Calculated properties

1. K2Na3TlO4 in Pnnm: DFT-r2SCAN crystallographic density D_x 4.08 g/cc, energy relative to the most stable decomposition products -7 meV atom⁻¹, cohesive energy 3.16 eV per atom
2. Fe2Ge in Pbcm: DFT-r2SCAN net magnetic moment μ 1.7 μB/atom
3. AuSbS2 in P21: r²SCAN+rVV10 mean atomic volume 26 Å³ per atom
4. In2Sb2Te3Se2 in R-3m: r²SCAN+rVV10 formation energy -0.3 eV per atom
5. NaCa2Mg5Pd2 in P4/mbm: DFT-r2SCAN solar absorptance of a flat surface 20 %, −ε′/ε″ (633 nm) 2.36, R(633 nm) 82 %, daylight transmittance at a film thickness of 10 nm 51 %, polarization-dependent reflectance difference (633 nm) 2 points, middle principal plasma frequency normalised by the highest 0.97
6. AgHg2InTe4 in I-42m: r²SCAN+rVV10 crystallographic density D_x 6.91 g/cc, energy relative to the most stable decomposition products 1 meV atom⁻¹, cohesive energy 2.41 eV per atom
7. Sc3TlB in Pm-3m: DFT-r2SCAN crystallographic density D_x 5.69 g/cc, energy relative to the most stable decomposition products 70 meV atom⁻¹, cohesive energy 4.51 eV per atom, density of states at the Fermi level 0.78 per eV per atom
8. Ru2AuAl3 in P4/mmm: DFT-r2SCAN formation energy -0.7 eV per atom